monoclinic AuCrF3 (Cm, no. 8) by r²SCAN+U → density 6.90 g/cm^3, signed distance to the hull of all other phases (positive above) 72 meV/atom, density of states at the Fermi level 0.06 per eV per atom
orthorhombic ZnBeSe2 (Pna21, no. 33) by DFT-r2SCAN → density 4.88 g/cm^3, signed distance to the hull of all other phases (positive above) 13 meV/atom, E_coh per atom 3.46 eV per atom